Calculated properties

| Crystal | System | Method | Remark | Result |
|---|---|---|---|---|
| β-phase Si3N4 (0001) facet with areal densities [Si-H] = 6.0 nm⁻² and [NH] = 6.0 nm⁻² | reaction Si-H* + MoCl5 → Si-Cl* + MoHCl4, 1.50 nm² surface unit cell | r2SCAN+rVV10 | - | Si-Cl distance at the transition state (a bond that the reaction forms) 2.35 Å; Mo-H distance at the transition state (a bond that the reaction forms) 1.72 Å; Si-H distance at the transition state (a bond that the reaction breaks) 2.03 Å; Mo-Cl distance at the transition state (a bond that the reaction breaks) 2.55 Å; lower bound on the transition state's imaginary frequency 109 cm-1; zero-point correction to the transition-state energy (relative to the separated reactants) -0.01 eV |
| TiN(111) with a complete layer of O on the next layer's N sites and H on every third O, carrying the product of O-H* + WCl5 → O-WCl4* + HCl | reaction WCl4* + H2 → WHCl3* + HCl, in-plane cell area 0.93 nm², pressure of the gas 10 Pa | transition-state theory on optB88-vdW//r2SCAN+rVV10 | not checked against measurements; the precursor's own reaction is doubtful | Arrhenius activation energy of desorption of the gaseous product (250 °C) 0.26 eV; log10 of the rate constant of desorption of the gaseous product in s⁻¹ (250 °C) 12.7 |
| Si0.5Ge0.5(100)-2×1 surface with one chlorine atom bonded to each end of every dimer | (tert-butyl)phosphine adsorbed, 1.22 nm² surface unit cell | r2SCAN+rVV10 | not checked against measurements; a lower, reacted state exists; one random arrangement of the alloy | molecular adsorption energy (negative if bound) -0.35 eV |
| Cu(100) with 0.5 ML Cl in fourfold hollows, c(2×2) | reaction Ru(tmm)(CO)3 → C7H5O3Ru* + H* (by C-H scission, on the surface's metal atoms; Ru(tmm)(CO)3 = tricarbonyl(trimethylenemethane)ruthenium), in-plane cell area 1.01 nm², pressure of the gas 10 Pa | transition-state theory on r2SCAN+rVV10 | this method missed its lab check on sticking probabilities; a higher saddle may lie on the way; with estimated vibrations | log10 of the prefactor of the reaction from the adsorbed state in s⁻¹ (250 °C) 12.2; log10 of the rate constant of the reaction from the adsorbed state in s⁻¹ (250 °C) -13.7 |
| amorphous WO3 with 4.1 OH per nm² (a model of tungsten's native oxide), carrying the product of Mo(PhEt)2 → Mo(PhEt)* + PhEt | reaction Mo(PhEt)* + H2 → MoH(PhEt)* + H* (with that H on an atom that held the fragment), 1.46 nm² surface unit cell | rev-vdW-DF2//r2SCAN+rVV10 | not checked against measurements; one patch of a glass that a learned potential made; the path runs on past a lower product; the precursor's own reaction is doubtful | reaction energy (from the separated reactants to the adsorbed products) 0.05 eV |
| bare W(110) surface | reaction [C6H6N]* + Si(OH)(OtBu)3 → OH* + [C6H6N]Si(OtBu)3* (Si(OH)(OtBu)3 = tris(tert-butoxy)(hydroxy)silane) at a full inhibitor layer of aniline (bound by aniline → C6H6N* + ½ H2; 2.7 per nm²), 1.48 nm² surface unit cell | rev-vdW-DF2//r2SCAN+rVV10 | not checked against measurements; an unconfirmed saddle | transition-state energy (relative to the separated reactants) 0.70 eV; activation barrier (from the adsorbed state) 1.65 eV |
| bare c-TaN(100) (distorted) | reaction [C6H6N]* + Ta(NMe2)5 → NMe2* + [C6H6N]Ta(NMe2)4* (Ta(NMe2)5 = pentakis(dimethylamido)tantalum) at a full inhibitor layer of aniline (bound by aniline → C6H6N* + ½ H2; 3.9 per nm²), in-plane cell area 1.54 nm², pressure of the gas 10 Pa | transition-state theory on rev-vdW-DF2//r2SCAN+rVV10 | not checked against measurements; from a constrained structure, not a true saddle; its electronic state is in doubt; the ideal slab's distortion is peculiar to this cell; with estimated vibrations | log10 of the rate constant of the reaction from the adsorbed state in s⁻¹ (250 °C) -66.2 |
| amorphous SiO2 with 4.1 OH per nm² | dicarbonyl(cyclopentadienyl)(ethyl)ruthenium adsorbed on a full inhibitor layer of acetic acid (bound by AcOH + OH* → C2H3O2* + H2O; 3.4 per nm²), less one molecule per cell,, 1.45 nm² cell | r2SCAN+rVV10 | not checked against measurements; one patch of a glass that a learned potential made; the slab has a lower form | molecular adsorption energy (negative if bound) -0.75 eV |
| hydroxylated monoclinic ZrO2(-111), with 4.5 bridging OH per nm², carrying the product of O-H* + MoOCl4 → O-MoOCl3* + HCl | reaction MoOCl3* + H2 → MoHCl3(OH)*, 1.33 nm² cell | optB88-vdW//r2SCAN+rVV10 | not checked against measurements | activation barrier (from the adsorbed state) 2.08 eV; transition-state energy (relative to the separated reactants) 1.91 eV; reaction energy (from the separated reactants to the adsorbed products) 0.80 eV |
| Ru(chd)(CO)3-dosed a-Al2O3, 7.2 OH/nm², i.e. Ru(chd)(CO)3 → Ru(chd)(CO)2* + CO | reaction Ru(chd)(CO)2* + H2 → Ru(chd)(CO)2(H2) (which leaves the surface), 1.11 nm² surface unit cell | ωB97M-V//r2SCAN+rVV10 | not checked against measurements; one patch of a glass that a learned potential made; the slab has a lower form | reaction energy (from the separated reactants to the adsorbed products) -0.04 eV; reaction energy (from the separated reactants to the separated products) 0.79 eV; desorption energy of the gaseous product 0.83 eV |
| native oxide of Co metal (wurtzite CoO(0001) model, 5.7 bridging OH groups per nm²) | reaction Si(nPr)(OMe)3 → Si(nPr)(OMe)2* + OMe* (Si(nPr)(OMe)3 = trimethoxy(propyl)silane), 1.40 nm² surface unit cell | HSE06-D3(BJ)//r2SCAN+rVV10 | not checked against measurements | reaction energy (from the separated reactants to the adsorbed products, with the surface annealed) -2.14 eV |
| Si(110), with one H on each top Si atom | reaction Si-H* + MoO2Cl2 → Si-Cl* + MoHO2Cl, 1.25 nm² cell, gas at 10 Pa | transition-state theory on rev-vdW-DF2//r2SCAN+rVV10 | this method missed its lab check on sticking probabilities | Arrhenius activation energy of the reaction from the adsorbed state (250 °C) 1.23 eV; log10 of the rate constant of the reaction from the adsorbed state in s⁻¹ (250 °C) 0.0; log10 of the reverse rate constant in s⁻¹ (250 °C) 4.5; log10 of the reaction probability per collision (250 °C) -14.2 |